Computed values

Calculations on Ti2NbCo4Al5 intermetallic (Pm, #6) (-2.25% biaxial strain in the (100) plane, other dimensions held) with r²SCAN yield a D(E) averaged from about 0.4 eV below to about 0.4 eV above E_F of 0.685 states/eV per atom.

With HSE06@PBE, we obtain for alpha-Ge3N4 a calculated direct gap E_g,dir of 3.735 eV.

Calculations on Zn2STe (R3m) with PBE0@PBE yield a calculated band-gap energy of 1.9 eV. Experimentally, ZnS0.5Te0.5 (alloy) has a band gap of 2.36 eV.

With PBEsol, we obtain for Na2PdC2 (sodium palladium carbide) (P-3m1, #164) (remark: doubtful) a directional harmonic mean hole mass ⟨1/m_h*⟩⁻¹ of 0.757 m0.